Computed values

1. Y<sub>2</sub>Ni<sub>4</sub>Al<sub>3</sub> [Cmce]: r²SCAN resistivity × MFP, worst axis 20.0 ×10⁻¹⁶ Ω m²
2. Ba7In10 [R-3m]: r²SCAN resistivity × MFP, worst axis 78.3 ×10⁻¹⁶ Ω m², charge-current spin polarization P<sub>j</sub> 21 %
3. CaAu2In3 [Pmc21]: r²SCAN resistivity × MFP, worst axis 41.1 ×10⁻¹⁶ Ω m²
4. La<sub>6</sub>Pt<sub>2</sub>In [C2/m]: r²SCAN resistivity × MFP, worst axis 26.7 ×10⁻¹⁶ Ω m²
5. Y<sub>3</sub>Rh<sub>7</sub>Pd<sub>2</sub> [R-3m]: r²SCAN resistivity × MFP, worst axis 19.2 ×10⁻¹⁶ Ω m²
6. Rh5ZnIn4 [P4/mmm]: r²SCAN resistivity × MFP, worst axis 26.3 ×10⁻¹⁶ Ω m²
7. ZrNb<sub>6</sub>Sn<sub>6</sub> [P6/mmm]: r²SCAN resistivity × MFP, worst axis 32.1 ×10⁻¹⁶ Ω m²
8. Ag<sub>4</sub>SbSe<sub>4</sub> [C2/m]: r2SCAN+rVV10 resistivity × MFP, worst axis 89.5 ×10⁻¹⁶ Ω m²